DFT results

We ran hybrid DFT (HSE06) on RhSnF6 (space group P-1) and found that its sizes of the largest moments within atomic spheres (Rh) is 0.71 μB.

When NbSe2 (space group P6_3/mmc) is calculated with hybrid DFT (HSE06), the sizes of the largest moments within atomic spheres (Nb) is 0.58 μB.

When Mn2GaO4 (space group P4_122) is calculated with hybrid DFT (HSE06), the sizes of the largest moments within atomic spheres (Mn) is 4.04 μB.

We ran hybrid DFT (HSE06) on C15H13NiS4 (space group P-1) and found that its sizes of the largest moments within atomic spheres (Ni) is 0.61 μB.

We ran hybrid DFT (HSE06) on magnetoplumbite-type LaFe12O19 and found that its sizes of the largest moments within atomic spheres (Fe) is 3.98 μB and its sizes of the largest moments within atomic spheres (O) is 0.39 μB.

When Na2CuMnO4 (space group P2/m) is calculated with hybrid DFT (HSE06), the sizes of the largest moments within atomic spheres (Mn) is 3.28 μB.

When KLiMnI4 (space group I-4) is calculated with hybrid DFT (HSE06), the sizes of the largest moments within atomic spheres (Mn) is 4.56 μB.

We ran hybrid DFT (HSE06) on C15H16N5O3 (space group P-1) and found that its sizes of the largest moments within atomic spheres (N) is 0.17 μB.

We ran hybrid DFT (HSE06) on RbLiUCl5 (space group C2/c) and found that its sizes of the largest moments within atomic spheres (U) is 2.72 μB.

We ran hybrid DFT (HSE06) on Ca2TiReO6 (space group P21/m) and found that its sizes of the largest moments within atomic spheres (Re) is 1.30 μB.

When MnGeBr4 (space group C2/m) is calculated with hybrid DFT (HSE06), the sizes of the largest moments within atomic spheres (Mn) is 4.57 μB.

When BiMgCoO5 (space group P2_1/c) is calculated with hybrid DFT (HSE06), the sizes of the largest moments within atomic spheres (Co) is 2.96 μB and the sizes of the largest moments within atomic spheres (O) is 0.22 μB.

When KMo(BO3)2 (space group R-3) is calculated with hybrid DFT (HSE06), the sizes of the largest moments within atomic spheres (Mo) is 0.54 μB.

When Rb2NaUCl6 (space group P21/c) is calculated with hybrid DFT (HSE06), the sizes of the largest moments within atomic spheres (U) is 2.71 μB.

We ran hybrid DFT (HSE06) on MnZrF6 (space group R-3) and found that its sizes of the largest moments within atomic spheres (Mn) is 4.29 μB.

When Y2NiF8 (space group C2/m) is calculated with hybrid DFT (HSE06), the sizes of the largest moments within atomic spheres (Ni) is 1.75 μB.

We ran hybrid DFT (HSE06) on Cs2VCl5F (space group I4mm) and found that its sizes of the largest moments within atomic spheres (V) is 0.76 μB.

We ran hybrid DFT (HSE06) on CaMg14NiO16 (space group P4/mmm) and found that its sizes of the largest moments within atomic spheres (Ni) is 1.70 μB.

We ran hybrid DFT (HSE06) on Sr3Cu2O4F2 (space group I4/mmm) and found that its sizes of the largest moments within atomic spheres (Cu) is 0.66 μB.

We ran hybrid DFT (HSE06) on Li3Cr3TiO8 (space group R-3m) and found that its sizes of the largest moments within atomic spheres (Cr) is 2.46 μB.

We ran hybrid DFT (HSE06) on LuNi2O4 (space group Fd-3m) and found that its sizes of the largest moments within atomic spheres (Ni) is 1.49 μB.

When Sr6Ca2CuCo7O24 (space group P1) is calculated with hybrid DFT (HSE06), the sizes of the largest moments within atomic spheres (Co) is 2.76 μB, the sizes of the largest moments within atomic spheres (Cu) is 0.93 μB and the sizes of the largest moments within atomic spheres (O) is 0.20 μB.

When 3R-LiTiS2 (space group R-3m) is calculated with hybrid DFT (HSE06), the sizes of the largest moments within atomic spheres (Ti) is 0.79 μB.

We ran hybrid DFT (HSE06) on BrF4·2HF (space group Pc) and found that its sizes of the largest moments within atomic spheres (Br) is 0.20 μB and its sizes of the largest moments within atomic spheres (F) is 0.13 μB.